formula; symmetry; system; theory; remark; result
Xe; Im-3m; at 0.5 GPa; rVV10; -; median photon energy hν for optical transitions 9.438 eV
CsSrBi; P4/nmm; at 1 GPa; r2SCAN; -; median photon energy hν for optical transitions 3.596 eV
SbGaO₃; Pnma; -; HSE06+BSE; -; median photon energy hν for optical transitions 6.112 eV
lanthanum(III) fluoride; P6₃/mmc; uniaxial strain ε = +2% along [0001]; LDA; -; median photon energy hν for optical transitions 11.27 eV
tetrafluorogermane; I4̄3m; 3 GPa; HSE06+BSE; -; median photon energy hν for optical transitions 13.44 eV
magnesium metasilicate post-perovskite; -; 3 GPa; TASK; -; median photon energy hν for optical transitions 16.62 eV
MgGeIn₂O₅; P3m1; -; r2SCAN+rVV10; -; median photon energy hν for optical transitions 6.115 eV
Ag₃AlGa₂S₆; P31c; -; MN15-L; -; median photon energy hν for optical transitions 5.947 eV
Bi₂TeO₆; Aea2; -; TASK; -; median photon energy hν for optical transitions 8.457 eV
Sn₃HfS₃Se₅; P3m1; -1% (0001) biaxial strain; rev-vdW-DF2; -; "median photon energy hν for optical transitions 3.883 eV; E_strained − E_unstrained 2.150 meV atom⁻¹; average in-plane normal stress (+ tensile, − compressive) -1.361 GPa"
Rb₂SnH₅F; I4mm; -; mBJ; -; median photon energy hν for optical transitions 10.50 eV
Hg₄Se₃S; Pm; -; MVS; -; median photon energy hν for optical transitions 5.106 eV
CaNbVO₆; Cm; -; Hartree-Fock; -; median photon energy hν for optical transitions 17.75 eV
Al₄GeO₄; Cmc2₁; -; PBEsol; -; median photon energy hν for optical transitions 5.693 eV
Ca3Ga2O6; I4/mmm; -1% uniaxial strain along [100]; TASK; -; median photon energy hν for optical transitions 10.69 eV
germanium(II) sulfide; P4/nmm; -; r2SCAN+rVV10; -; median photon energy hν for optical transitions 2.361 eV
HgMoF₆; Fm3̄m; -; rev-vdW-DF2; -; "median photon energy hν for optical transitions 5.518 eV; ΔE relative to R3̄ 54.75 meV atom⁻¹"
zircon-type scandium orthovanadate; -; uniaxial strain ε = -1.2% along [001]; r2SCAN; -; "median photon energy hν for optical transitions 6.881 eV; E_strained − E_unstrained 1.482 meV atom⁻¹; tension-positive uniaxial stress -3.193 GPa"
Rb₃IrH₆; Fm3̄m; 3 GPa; mBJ; -; median photon energy hν for optical transitions 9.324 eV
Ge₂Bi₂S₅; P3̄m1; -; rev-vdW-DF2; -; median photon energy hν for optical transitions 2.623 eV
Ag₂CaSiS₄; Pmn2₁; +3% (001) biaxial strain; r2SCAN; -; "median photon energy hν for optical transitions 6.252 eV; E_strained − E_unstrained 8.881 meV atom⁻¹; average in-plane normal stress (+ tensile, − compressive) 2.089 GPa"
BPH₅Br; Cmc2₁; -; MS0; -; median photon energy hν for optical transitions 9.609 eV
sodium hydroselenide; C2/m; -; HSE06+BSE; -; median photon energy hν for optical transitions 5.257 eV
copper zinc tin sulphide; Pmn2₁; 4 GPa; r2SCAN; -; median photon energy hν for optical transitions 5.029 eV
magnesium telluride; Fm3̄m; uniaxial [001] strain of +1%, laterally clamped; mBEEF; -; "median photon energy hν for optical transitions 4.892 eV; E_strained − E_unstrained 0.735 meV atom⁻¹; tension-positive uniaxial stress 0.908 GPa"
InAl₃BAs₅; R3m; -; mTASK; -; median photon energy hν for optical transitions 5.657 eV
LaYbH2O4; Pm; -0.8% biaxial strain in the (100) plane; r2SCAN; 4f levels left out; "median photon energy hν for optical transitions 10.31 eV; E_strained − E_unstrained 1.004 meV atom⁻¹; average in-plane normal stress (+ tensile, − compressive) -1.466 GPa"
Al₄As₃Sb; P4̄m2; -; r2SCAN+rVV10; -; median photon energy hν for optical transitions 4.537 eV
silicon(IV) chloride; I4̄3m; lattice parameters set to SiBr₄ values; r2SCAN+D3(BJ); -; median photon energy hν for optical transitions 11.25 eV
CsLiO₈BrCl; R3m; -; PBEsol; -; median photon energy hν for optical transitions 10.23 eV
ZnTe; P42/mnm; +4.5% shear strain between [110] and [001]; Hartree-Fock; -; median photon energy hν for optical transitions 11.51 eV
BiAlF₆; R3̄; -; PBEsol; -; median photon energy hν for optical transitions 8.988 eV